Calculated properties

Within RPBE, the (102)[010] symmetric tilt grain boundary in β-Sn (remark: not checked against measurements; a lower structure may exist; may depend on the cell's size) is found to have a work of separation (W_sep) of 0.39 J/m2.

Within HSE06 on r2SCAN geometries, a Zn atom (bonded to 4 O; 3.75 Å from the defect) at an O vacancy (charge 0; the missing O was bonded to 4 Zn; nearest metals Zn at 1.7 Å, Zn at 1.9 Å, Zn at 1.9 Å, Zn at 3.0 Å and In at 3.4 Å) in amorphous In-Ga-Zn-O (In:Ga:Zn = 1:1:4) (remark: such values missed their lab check; a learned potential made the glass) is found to have a ⁶⁷Zn quadrupolar coupling constant C_Q of 18.9 MHz.